Calculations on V2WRe [Fm-3m] with DFT (PBEsol) yield a volume of 14 Å³/atom.
Calculations on Ca2SeTe [R-3m] (-1% isotropic strain within the (10-10) plane) with PET-OMAD-S (machine-learned potential) yield a volume of 28 Å³/atom.